Calculated properties

According to ωB97X-D3(BJ), the gas-phase abstraction Al(N(CH₃)₂)3 + H → Al(CH₃NCH₂)(N(CH₃)₂)2 + H₂ has a Hirshfeld partial charge on the Al atom of the first product of 0.59 e, a bond length d_H-H (new bond in product 2) of 0.76 angstrom and a MBO of the newly formed H–H bond in the second product of 1.00.